DFT results

CsBrF (I4/mmm) | r2SCAN+rVV10 | change of the mean refractive index with pressure 22.64 10⁻³ per GPa | largest stress-optic coefficient 28.4 per TPa | largest acousto-optic figure of merit for longitudinal sound 21.81 10⁻¹⁵ s³/kg | largest Brillouin figure n⁷p²/ρv 412.8 10⁻⁹ m² s/kg
alpha-sodium metavanadate | r²SCAN | electronic permittivity 3.17 | lowest optical vibration at Γ 61 cm⁻¹ | highest vibration at Γ, with the longitudinal shift 1027 cm⁻¹ | mean frequency of the polar vibrations 209 cm⁻¹
CaCd2P2 (P-3m1) | r²SCAN | hole mass in the heaviest direction 0.58 mₑ | holes' distance to the next band at their edge 0.00 eV | electrons' least distance to the next band, among the states near their edge 0.09 eV | holes' least distance to the next band, among the states near their edge 0.00 eV | distance from the electrons' edge to the other spin's 0.00 eV | distance from the holes' edge to the other spin's 0.00 eV
Ga₄Al₂O₉ (C2/m) | r²SCAN | energy of formation -2.5 eV/atom
Sr₂CuZn₂P₃ (P6₃/mmc) | r2SCAN, averaged at 300 K | mean hole mass 0.381 mₑ
Ti₂FeRu (Fm-3m) | GGA-PBEsol | density 7.87 g/cm³ | states at Fermi level 0.24 per eV per atom
LiCd₂BrCl₄ (Cm) | r2SCAN, of the electrons alone, at long wavelengths | birefringence 0.095 | refractive index 1.819
Ca2In3Al (P3m1) | r²SCAN | volume 26 Å³/atom
rhombohedral Sb2Te3 (R-3m) | HSE | computed band gap 0.4 eV; vs measured: band gap = 0.3 eV (300 K)
Na₅HfAs₃ (P2₁/c) | r²SCAN | energy of formation -0.8 eV/atom
BaNb₂WSe₆ (P-62m) | r2SCAN+rVV10 | density 6.38 g/cm³ | energy above competing phases -3 meV/atom | cohesive energy 5.23 eV/atom
Cu₂BeSiO₄ (C222) | r²SCAN | density 4.50 g/cm³ | cohesive energy 5.42 eV/atom